formula	space group	case	method	remark	energy of substitution [eV]
Ca2Pd6Ga	C2/m	Zn substituting for Pd (11-fold site), 1 in 24	DFT (r2SCAN)	-	-0.17
hexagonal Ti$_{5}$CuSb$_{3}$	P6$_{3}$/mcm, #193	Ge$_\text{Sb}$, 1 in 12	DFT (PBEsol)	-	-0.19
hexagonal Hf$_{2}$ZnC	P6$_{3}$/mmc, #194	Si$_\text{C}$, 1 in 8	optPBE-vdW	doubtful: it includes the strain energy of another functional's geometry	3.21
monoclinic Ba$_{2}$Bi$_{2}$O$_{2}$Se$_{3}$	C2/m, #12	Mg$_\text{Bi}$, 1 in 6	SevenNet-l3i5 (machine-learned potential)	-	-1.27
rhombohedral Mg$_{3}$La$_{2}$Zn$_{3}$	R3m, #160	Ni$_\text{Zn}$ (site 1 of 3), 1 in 12	DFT (PBEsol)	doubtful	0.36
orthorhombic AgCd$_{2}$GaS$_{4}$	Pmn2$_{1}$, #31	Pt$_\text{Ag}$, 1 in 4	hybrid DFT (HSE06)	-	1.57
kesterite-type Cu$_{2}$ZnSnS$_{4}$	-	As$_\text{Zn}$, 1 in 4	hybrid DFT (HSE06)	doubtful: it includes the strain energy of another functional's geometry	4.33
trigonal VB$_{2}$	P$\bar{3}$m1, #164	Te$_\text{B}$, 1 in 36	DFT (PBEsol)	-	11.52
cubic Ta$_{3}$Sn	Pm$\bar{3}$n, #223	Ge$_\text{Sn}$, 1 in 8	hybrid DFT (HSE06)	-	-0.40
α-TiAu	-	Sn$_\text{Ti}$, 1 in 16	hybrid DFT (HSE06)	-	0.82
SrRu2GeP	I4mm	Fe substituting for Ru, 1 in 10	DFT (r2SCAN)	-	1.21
tetragonal Rb$_{2}$MgCdF$_{6}$	P4/mmm, #123	Zn$_\text{Cd}$, 1 in 4	MACE-MPA-0 (machine-learned potential)	-	-0.46
rhombohedral LiF$_{2}$H	R$\bar{3}$m, #166	S$_\text{F}$, 1 in 16	WC	doubtful: it includes the strain energy of another functional's geometry	6.28
CdI2-type SiS$_{2}$	P$\bar{3}$m1, #164	Li$_\text{Si}$, 1 in 9	rev-vdW-DF2	-	2.15
tetragonal CoPtNi$_{3}$Al$_{5}$	P4mm, #99	Hg$_\text{Al}$ (site 5 of 5), 1 in 20	r2SCAN+rVV10	-	2.19
triclinic CaCuW$_{2}$O$_{8}$	P$\bar{1}$, #2	P$_\text{O}$ (site 4 of 4), 1 in 32	r2SCAN+D3(BJ)	doubtful: it includes the strain energy of another functional's geometry	5.42